Calculated properties

compound & symmetry & case & functional & remark & result & observed \\
\hline
Li2MnSiO4 & Pmn21 & Fe substituting for Mn, 1 in 4 & PBEsol+DMFT & - & largest persistent d-electron local moment in the paramagnet 4.837 μB; highest instantaneous on-site magnetic moment of the d electrons 4.853 μB & - \\
Sr$_2$GeAsSb & P$\bar{1}$ & Au incorporated on the Ge sublattice, 1 in every 6 substituted & HSE & - & average DOS within approximately ±0.4 eV of the Fermi level 0.139 states/eV per atom & - \\
YbAu$_3$ (001) surface & Pmmn & 15.6 Å thick film & r²SCAN & - & electron work function 3.49 eV & - \\
Cu3NiTe2Se2 & Cmm2 & - & TM & - & V/N 20.4 Å³ per atom & - \\
Ga$_6$NP$_2$As$_3$ & Pm & - & HSE & - & calculated energy of the lowest unoccupied state relative to the highest occupied state 0.133 eV & - \\
NiAu4Cu3Sn4 & Pmmm & - & GGA-PBEsol & - & average DOS within approximately ±0.4 eV of the Fermi level 0.376 states/eV per atom & - \\
δ-Pd$_2$Al$_3$ & P$\bar{3}$m1 & - & MS0 & - & average DOS within approximately ±0.4 eV of the Fermi level 0.235 states/eV per atom & - \\
Pt3Al & Pm-3m & Si substituting for Pt, 16.7% Si & GGA-PBEsol & - & average DOS within approximately ±0.4 eV of the Fermi level 0.406 states/eV per atom & - \\
Pt4GaSn & P4/mmm & (101) surface, 3.4 Å film & r²SCAN & doubtful & electron work function 5.09 eV & - \\
Nb$_3$TeCl$_7$ & - & neutral Cl vacancy (site 3 of 3) in a sheet, 33-atom host supercell & GGA-PBEsol & doubtful & IP 4.96 eV & - \\
PtTeCl$_2$ & P2$_1$/m & Sb incorporated on the Pt sublattice, 1 in every 8 substituted & optB86b-vdW & doubtful: it includes the strain energy of another functional's geometry & ΔE$_{sub}$ 0.67 eV & - \\
Ba$_4$Ru$_3$O$_{10}$ & Cmce & In incorporated on the Ru sublattice (site 1 of 2), 1 in every 6 substituted & GGA-PBEsol & doubtful: the cells may be in different spin or electronic states, so their differences needn't come from the stated change & M$_{tot}$ per cell 2.879 μB & - \\
Ir$_3$Zn$_7$ & P$\bar{1}$ & - & SCAN+rVV10 & - & average DOS within approximately ±0.4 eV of the Fermi level 0.295 states/eV per atom & - \\
Ti$_3$Si$_2$Ge$_4$ & C2 & - & GGA-PBEsol & - & average DOS within approximately ±0.4 eV of the Fermi level 0.436 states/eV per atom; mixing enthalpy with respect to P6222 TiSi$_2$ and P6222 TiGe$_2$ 17.76 meV atom⁻¹ & - \\
NbNi$_4$ (001) surface & Imma & 12.2 Å thick film & GGA-PBEsol & - & E$_{surf}$ 2.57 J m-2 & - \\
Mn$_3$Ir (111) surface & Pm$\bar{3}$m & 6.2 Å thick film & r²SCAN & doubtful & magnetization M 3.32 Bohr magnetons per atom & - \\
CaMg$_3$Zn & P2$_1$/m & - & MACE-MPA-0 (machine-learned potential) & - & bulk modulus K 33 GPa & - \\
V4Mo3 & R-3m & - & HSE & - & average DOS within approximately ±0.4 eV of the Fermi level 0.682 states/eV per atom & - \\
ZnAlNO (100) surface & Pca2$_1$ & 13.7 Å thick film & GGA-PBEsol & - & CBM depth below vacuum 3.90 eV & - \\
CaLaPd$_2$As$_2$ & P$\bar{3}$m1 & - & HSE & doubtful: it includes the strain energy of another functional's geometry & heat of formation -1.32 eV atom⁻¹ & - \\
MnRuNiAl & F-43m & - & MACE-MPA-0 (machine-learned potential) & - & aggregate compressional wave velocity V$_P$ 6.026 km/s; isotropic aggregate V$_S$ 3.074 km/s; Debye temperature derived from elastic moduli 436.2 K & - \\
Nb & Im$\bar{3}$m & substitutional Gd, 1 in every 32 substituted & GGA-PBEsol & - & cell parameter a 3.286 Å; average distance from the impurity site to the 8 nearest atoms 2.923 Å; volume change per atom 1.237 % & - \\
rock-salt SrS (001) surface & - & 17.9 Å thick film & GGA-PBEsol & - & calculated E$_{gap}$ 2.33 eV & bulk SrS (rock salt, Fm-3m): band gap = 4.3 eV (indirect) \\
Y$_{10}$Sn$_3$Te$_3$ & P$\bar{6}$2m & neutral Sn-on-Te antisite defect, 32-atom host supercell & GGA-PBEsol & - & average DOS within approximately ±0.4 eV of the Fermi level 0.769 states/eV per atom & - \\
YCu$_3$Al$_2$ & P6/mmm & neutral Y interstitial, 54-atom host supercell & HSE & - & average DOS within approximately ±0.4 eV of the Fermi level 0.365 states/eV per atom & - \\
GaB5P6 & P3m1 & - & GGA-PBEsol & - & average DOS within approximately ±0.4 eV of the Fermi level 0.110 states/eV per atom; isotropic shear modulus μ (Hill approximation) 112.4 GPa; Hill-averaged Young's modulus 266.7 GPa; elastic stiffness coefficient c$_{11}$ 279.1 GPa; elastic stiffness coefficient c$_{12}$ 69.58 GPa; elastic stiffness coefficient c$_{13}$ 46.35 GPa & - \\
In$_3$Ga$_5$As$_7$Sb & P1 & - & r²SCAN & - & cell parameter a 4.150 Å; unit cell dimension b 9.288 Å; unit-cell edge length c 11.09 Å & - \\
HfZrTi$_2$As$_2$ (100) surface & I4mm & 3.7 Å thick film & HISS & doubtful: it includes the strain energy of another functional's geometry & E$_{surf}$ 2.22 J m-2 & - \\
D022 TaAl$_3$ & - & Re incorporated on the Al sublattice (site 1 of 2), 1 in every 27 substituted & r²SCAN+SOC & doubtful: it includes the strain energy of another functional's geometry & ΔE$_{sub}$ 1.70 eV & - \\
Sc$_2$ZrGa$_2$ (100) surface & P4/mbm & 11.4 Å thick film & HISS & doubtful: it includes the strain energy of another functional's geometry & E$_{surf}$ 1.73 J m-2 & - \\
NiSn (11$\bar{2}$0) surface & P6$_3$/mmc & 13.7 Å thick film & SevenNet-l3i5 (machine-learned potential) & - & E$_{surf}$ 1.02 J m-2 & - \\
Na$_4$CdAs$_2$ (11$\bar{2}$0) surface & R$\bar{3}$m & 12.8 Å thick film & DFT-LDA & doubtful: it includes the strain energy of another functional's geometry & E$_{surf}$ 0.43 J m-2 & - \\